DFT results

With MACE-MPA-0+D3(BJ) (machine-learned potential), we obtain for VHf2Pt2S10 [P-3m1] a bulk modulus of 45 GPa.

Calculations on Mg3MnO4 [Cmmm] with MACE-MPA-0 (machine-learned potential) (remark: not the ground state) yield a bulk modulus of 152 GPa.

With MACE-MPA-0 (machine-learned potential), we obtain for monoclinic Ag2 Cu1 O4 Ru1 [P2/m] a bulk modulus of 100 GPa.

Calculations on hexagonal Te1 Ti2 [P6₃/mmc] with PET-OMat-S (machine-learned potential) yield a bulk modulus of 87 GPa.

With DFT-PBEsol, we obtain for orthorhombic I4 Na2 Sn1 [Cmmm] a bulk modulus of 11 GPa.

Calculations on trigonal Ga2 Pt2 Zn1 [P-3m1] with PET-OMat-S (machine-learned potential) yield a bulk modulus of 130 GPa.

With DFT-PBEsol, we obtain for triclinic Hg3 Rb2 S8 Ti2 [P-1] a bulk modulus of 18 GPa.

Calculations on tetragonal Co1 Ni2 Ti1 [P4/mmm] (on the lattice of TiNi2Pd) with SevenNet-0 (machine-learned potential) (remark: doubtful: it relaxed to a cell whose proportions differ from the given one's by over 8%) yield a bulk modulus of 141 GPa.

Calculations on tetragonal Au1 Ba2 Co1 N1 [P4/mmm] with DFT-PBEsol yield a bulk modulus of 69 GPa.

Calculations on Ta3MoC4 [I4/mmm] with DFT-PBEsol yield a bulk modulus of 347 GPa.

With PET-OMat-S (machine-learned potential), we obtain for hexagonal Co1 Ge1 V1 [P6₃mc] a bulk modulus of 137 GPa.

With EAM (force field), we obtain for tetragonal Cu9 Pd2 Pt1 [I4/mmm] (I4/mmm order with 67% unlike pairs) a bulk modulus of 112 GPa.

With MACE-MPA-0 (machine-learned potential), we obtain for SrRuFeO6 [P-31m] (remark: not the ground state) a bulk modulus of 54 GPa.

With MACE-MPA-0 (machine-learned potential), we obtain for MoZn4Cd2 [I4/mmm] a bulk modulus of 111 GPa.

Calculations on orthorhombic Al2 Fe1 Hg2 Mn3 [Fmmm] (on the lattice of Mn3FeZn2Al2) with DFT (r2SCAN) yield a bulk modulus of 201 GPa.

With PET-OMAD-S (machine-learned potential), we obtain for tetragonal In4 Sc5 Tl1 [P4/mmm] a bulk modulus of 69 GPa.

Calculations on orthorhombic Nb4 Ni3 Rh1 [Pmmm] with PET-OMat-S (machine-learned potential) yield a bulk modulus of 187 GPa.

Calculations on rhombohedral Bi1 Fe1 In2 O6 [R3] with DFT-PBEsol (remark: not the ground state) yield a bulk modulus of 157 GPa.

With PET-MAD-S 1.6 (machine-learned potential), we obtain for tetragonal Ag8 Tl1 [I4/mmm] a bulk modulus of 76 GPa.

Calculations on monoclinic C3 Nb1 Ti2 W1 [Cm] with PET-OMat-S (machine-learned potential) yield a bulk modulus of 228 GPa.

Calculations on Nb2Ta4Mo3 [P-3m1] with SevenNet-0 (machine-learned potential) yield a bulk modulus of 216 GPa.

Calculations on tetragonal B2 C1 Se1 [I-42d] with SevenNet-0 (machine-learned potential) yield a bulk modulus of 172 GPa.

Calculations on orthorhombic Co2 Pd1 Si3 Ti3 [Amm2] with MACE-MPA-0 (machine-learned potential) yield a bulk modulus of 185 GPa.

Calculations on rhombohedral Co8 Cu1 Hf3 [R3m] with MACE-MPA-0 (machine-learned potential) yield a bulk modulus of 176 GPa.

With DFT (r2SCAN), we obtain for monoclinic Al3 Cd2 Mg1 Sc6 [C2/m] (on the lattice of MgCd2Sc6In3) a bulk modulus of 55 GPa.

Calculations on tetragonal Cr1 Pt7 [I4/mmm] with MACE-MPA-0 (machine-learned potential) yield a bulk modulus of 250 GPa.

With DFT (r2SCAN), we obtain for rhombohedral ordered AlP₀.₅As₀.₅ [R-3m] (on the lattice of Ga2PAs) a bulk modulus of 86 GPa.

With MACE-MPA-0 (machine-learned potential), we obtain for cubic Bi1 K2 O6 Ru1 [Fm-3m] (on the lattice of K2NbRuO6) a bulk modulus of 181 GPa.

With PET-MAD-S 1.6+D3(BJ) (machine-learned potential), we obtain for trigonal S5 Sn3 Te1 [P31m] a bulk modulus of 32 GPa.

Calculations on rhombohedral Mn1 Pd2 Sc4 Zn1 [R-3m] with DFT (r2SCAN) yield a bulk modulus of 108 GPa.

Calculations on hexagonal Ag1 Zn1 Zr1 [P-62m] with DFT (r2SCAN) yield a bulk modulus of 116 GPa.

With PET-OMat-S (machine-learned potential), we obtain for hexagonal Te1 Zr2 [P6₃/mmc] (on the lattice of Ti2Te) a bulk modulus of 192 GPa.